Formula	Symmetry	Functional	Result
Sr2MgCu4Ga3	P-4m2	DFT-r2SCAN	mean Bader charge on strontium atoms 1.37 e; mean Bader charge on magnesium atoms 1.40 e; mean Bader charge on copper atoms -0.75 e; mean Bader charge on gallium atoms -0.38 e
Cr3Co3B8	Pmm2	DFT-r2SCAN	mean Bader charge on chromium atoms 1.02 e; mean Bader charge on cobalt atoms 0.23 e; mean Bader charge on boron atoms -0.47 e
Ba(SeH)F	Amm2	DFT-r2SCAN	mean Bader charge on barium atoms 1.61 e; mean Bader charge on hydrogen atoms -0.08 e; mean Bader charge on selenium atoms -0.67 e; mean Bader charge on fluorine atoms -0.86 e
Na4AgBr5	R-3m	r2SCAN+rVV10	mean Bader charge on sodium atoms 0.87 e; mean Bader charge on silver atoms 0.53 e; mean Bader charge on bromine atoms -0.80 e
Hf12InAl3	P4/mmm	DFT-r2SCAN	mean Bader charge on hafnium atoms 0.34 e; mean Bader charge on indium atoms -1.29 e; mean Bader charge on aluminum atoms -0.93 e
Pt12AlSn3	P4/mmm	DFT-r2SCAN	mean Bader charge on platinum atoms -0.49 e; mean Bader charge on aluminum atoms 2.15 e; mean Bader charge on tin atoms 1.24 e
hexagonal Hf2Fe3Si	P63/mmc	DFT-r2SCAN	mean Bader charge on hafnium atoms 1.38 e; mean Bader charge on iron atoms -0.60 e; mean Bader charge on silicon atoms -0.94 e
orthorhombic Ca3PdN	Pmma	DFT-r2SCAN	mean Bader charge on calcium atoms 1.28 e; mean Bader charge on palladium atoms -1.76 e; mean Bader charge on nitrogen atoms -2.09 e
LiMgPdSn-type MnCoNiAl	-	DFT-r2SCAN	mean Bader charge on manganese atoms 0.49 e; mean Bader charge on cobalt atoms -1.08 e; mean Bader charge on nickel atoms -1.26 e; mean Bader charge on aluminum atoms 1.84 e
langasite-type SNGS	-	DFT-r2SCAN	mean Bader charge on strontium atoms 1.68 e; mean Bader charge on gallium atoms 1.98 e; mean Bader charge on niobium atoms 2.92 e; mean Bader charge on silicon atoms 3.30 e; mean Bader charge on oxygen atoms -1.46 e
hexagonal MgHf2Zn6	P6/mmm	DFT-r2SCAN	mean Bader charge on magnesium atoms 1.57 e; mean Bader charge on hafnium atoms 1.30 e; mean Bader charge on zinc atoms -0.69 e
tetragonal LaTeS	P4/nmm	r2SCAN+rVV10	mean Bader charge on lanthanum atoms 1.83 e; mean Bader charge on tellurium atoms -0.50 e; mean Bader charge on sulfur atoms -1.33 e